Simulation summary

rev-vdW-DF2 predicts that substitutional W on the Mo site with an adjacent H adatom in freestanding single-layer 2H-MoTe2 (remark: the same atoms are lower as another defect; not checked against measurements) has a pairing energy (positive = bound) for neutral defects of -0.01 eV.